Calculated properties

| Compound | Method | Remark | Fragmentation energy at 0 K [eV] |
|---|---|---|---|
| gas-phase dissociation WCp(CO)(NO)⁻ → W(CO)(NO) + Cp⁻ | ωB97M-V//ωB97X-D3(BJ) | not checked against measurements; the double hybrid and the other functionals disagree | 5.02 |